BEEF-vdW gives WSiC2 in P63mc a D(E) averaged from about 0.2 eV below to about 0.2 eV above E_F of 0.377 states/eV per atom.
PBEsol+D3(BJ) gives HgPbS in P3m1, trigonal (in the HgSnS lattice) a D(E) averaged from about 0.2 eV below to about 0.2 eV above E_F of 0.180 states/eV per atom and an average electron speed at the Fermi level of 6.853 10⁵ m/s.
PBEsol+SOC predicts that AuHfNiZn in F-43m, cubic has a D(E) averaged from about 0.2 eV below to about 0.2 eV above E_F of 0.613 states/eV per atom.
HSE06 hybrid DFT gives kotulskite (PdTe) in P63/mmc (+2.4% uniaxial strain along [1-100], other dimensions held) a D(E) averaged from about 0.2 eV below to about 0.2 eV above E_F of 0.395 states/eV per atom, a total energy per atom referenced to zero strain of 4.788 meV/atom and a uniaxial stress σ (positive in tension) of 2.951 GPa.
DFT-LDA gives Mo5Nb in Cmmm, orthorhombic a D(E) averaged from about 0.2 eV below to about 0.2 eV above E_F of 0.545 states/eV per atom.
vdW-DF-cx+SOC predicts that GeNi5 in Cmmm, orthorhombic has a D(E) averaged from about 0.2 eV below to about 0.2 eV above E_F of 1.278 states/eV per atom, a largest on-site spin moment of 0.150 Bohr magnetons and a magnitude of the largest atomic orbital magnetic moment of 0.014 Bohr magnetons.
DFT-LDA predicts that TaN (tantalum nitride) in Pm-3m, cubic (in the WN lattice) has a D(E) averaged from about 0.2 eV below to about 0.2 eV above E_F of 0.684 states/eV per atom.
SCAN gives Pb4GeSn3 in P-43m a D(E) averaged from about 0.2 eV below to about 0.2 eV above E_F of 0.177 states/eV per atom.